Formula  Space group  Case  Method  Remark  Result  experimental value
Cu3TaS3Te  #160  +1% uniaxial strain along [1-100]  rev-vdW-DF2  doubtful  electron band mass 1.16 mₑ  -
HfZrTaTe6 (hafnium zirconium tantalum telluride)  #8  -  r2SCAN+D3(BJ)  -  average distance from the Te site to its 3 nearest neighbors 2.856 Å  -
LaFeCN  #129  at 15 GPa  LDA  -  calculated bandgap energy 0.00 eV  -
intermetallic TiFeCoIn  #216  on the lattice of TiFeCoAl  WC  -  density of electronic states g(E) within roughly 0.2 eV on either side of the Fermi level 0.225 states/eV per atom; average Fermi velocity 2.503 10⁵ m/s; largest local spin magnetic moment μ_spin 0.000 Bohr magnetons  -
zinc blende Si0.5Ge0.5  -  -2.4% uniaxial strain along [001]  HSE06  -  calculated bandgap energy 0.73 eV  Si0.5Ge0.5 (alloy, amorphous): optical gap 1.43 eV (film, hydrogenated a-Si,Ge:H, about 50 at.% Ge, magnetron sputtered, Tauc plot)
ordered GeSe0.5Te0.5  -  sheet  evGW0@PBEsol  -  calculated bandgap energy 0.90 eV  -
intermetallic Mo2RhNi5  #38  -  HSE06  -  calculated bandgap energy 0.00 eV  -
CsMnOsO6 (cesium manganese osmium oxide)  #162  -  BEEF-vdW  doubtful: it includes the strain energy of another functional's geometry  E_f -1.27 eV/atom  -
intermetallic Sr2Cu2Al  #166  +1.2% biaxial strain in the (0001) plane  OFR2  -  density of electronic states g(E) within roughly 0.2 eV on either side of the Fermi level 0.690 states/eV per atom  -
intermetallic Mg7Sn  #187  -  GGA-PBEsol  -  average volume per atom 22.5 A^3/atom  -
ZrNbCN  #51  +1% biaxial strain in the (001) plane  LAK  -  density of electronic states g(E) within roughly 0.2 eV on either side of the Fermi level 0.242 states/eV per atom; strain energy per atom 4.060 meV per atom; average in-plane stress (tensile positive) 5.779 GPa  -
intermetallic NiAgCu2  #10  -1% biaxial strain in the (100) plane  GGA-PBEsol  -  density of electronic states g(E) within roughly 0.2 eV on either side of the Fermi level 0.517 states/eV per atom; average Fermi velocity 5.034 10⁵ m/s; strain energy per atom 2.525 meV per atom; average in-plane stress (tensile positive) -3.115 GPa  -
C6F4I2  #14  -  HSE06+BSE  -  binding energy E_bind of the lowest momentum-direct exciton 1.428 eV; excitation energy of the lowest-lying bright excitonic state 3.130 eV  -
CsInCl3 (cesium indium chloride)  #221  -  r²SCAN  -  E_f -1.67 eV/atom  -
CoNi5S8 (cobalt nickel sulfide)  #216  -  r²SCAN  -  unit cell dimension a 9.355 Å; theoretical density 4.940 g/cc; mean NN distance 2.177 Å  -
intermetallic CsKInBi  #160  -  LAK  -  electron band mass 0.56 mₑ  -
AgZn2GaO4 (silver zinc gallium oxide)  #121  at 16 GPa  HSE06  -  change in cell volume -11.81 %  -
Hf2VS6 (hafnium vanadium sulfide)  #148  -  HSE12s  -  calculated bandgap energy 0.00 eV  -
chromium disilicide  #70  +1.12% shear strain between [010] and [100]  HSE06  -  mean NN distance 2.441 Å; smallest first-neighbour distance of chromium 2.441 Å; longest Cr–X distance (X = first-shell neighbor) 2.517 Å  -
Pb2CdSn3S6  C2/m  -  GGA-PBEsol  doubtful: the gap is so narrow that the bands may be inverted  electron band mass 0.15 mₑ  -
ordered Cd0.2Zn0.8O  #139  +1% biaxial strain in the (001) plane  SCAN+rVV10  -  calculated minimum direct energy gap 1.971 eV  -
CrAsS2  #12  -  r²SCAN  -  total magnetic moment per atom 0.00 Bohr magnetons per atom  -
CsAlCl2Br2  #160  -  MACE-MPA-0 (machine-learned potential)  without LO-TO splitting  highest phonon wavenumber at q = 0 (without LO–TO splitting) 484 cm^-1  -
intermetallic Co5PtAl6  #65  -  GGA-PBEsol  -  density of electronic states g(E) within roughly 0.4 eV on either side of the Fermi level 0.503 states/eV per atom; spin polarization near EF 21.00 %; largest local spin magnetic moment μ_spin 0.329 Bohr magnetons  -